DFT results

With MACE-MPA-0 (machine-learned potential), we obtain for ordered GeS0.5Se0.5 in No. 31 (remark: doubtful: it includes the strain energy of another functional's geometry) an E_form of -0.24 eV/atom.